Calculated properties

LaPdAg2In4 (R-3m), Ag_Pd^× defect, 32-atom supercell, elemental reference states by r2SCAN → E_form 1.06 eV
akimotoite (MgSiO3), Y_Mg defect, 1 out of 8 by HSE06 → calculated maximum bandgap in the neighbourhood of the Fermi energy 7.389 eV, calculated energy gap between occupied and unoccupied states 0.064 eV, total magnetization of the cell 1 μ_B, highest spin moment of any atom 0.690 μ_B; vs experimental value: undoped MgSiO3 (enstatite, Pbca): band gap = 8.8 eV (300 K, normal-incidence specular reflectance)
AgHg2BSe4 (I-4), Au_Ag defect, 1 out of 4 by PBEsol → energy of substitution 0.45 eV
Na2CoSnO4 (P2/m), Sb substituting for Sn, 1 in 4 by r2SCAN+rVV10 → total magnetization of the cell 11.06 μ_B, highest spin moment of any atom 2.491 μ_B
Ca3PtPd2Ni6 (C2/m) by r2SCAN → a-axis length 8.711 Å, length of lattice vector b 5.030 Å, cell length c 8.980 Å
SO3 (P21/c), Fe_S defect, 1 out of 8 by r2SCAN+rVV10 → total magnetization of the cell 2 μ_B, highest spin moment of any atom 1.166 μ_B
RuPtNi2Si8 (P-1), Vac_Ni^× defect, 36-atom supercell, elemental reference states by HSE06 (remark: doubtful: it includes the strain energy of another functional's geometry) → E_form 2.82 eV
Al2C (P-3m1) by PBEsol → formation energy from the elements -0.02 eV per atom